Simulation summary

At the LAK on r2SCAN geometries level, W_Ge-doped rutile-type GeO2 (P42/mnm) at 6.25% Ge-site occupancy (2.2×10^21 cm^-3) (supercell with periodic neutral dopants, lattice constants from r2SCAN for the undoped host, mmm site, no spin-orbit) (remark: not checked against measurements; another form is close in energy, and other methods may prefer it) shows a mean energy of the minority-spin W d level in the conduction band (above the valence band edge) of 4.94 eV, a bottom of the minority-spin W d level in the conduction band (above the valence band edge) of 4.45 eV, a top of the minority-spin W d level in the conduction band (above the valence band edge) of 5.61 eV, a filling of the minority-spin W d level in the conduction band of 0.0 % and a share on W of the minority-spin W d level in the conduction band of 64 %.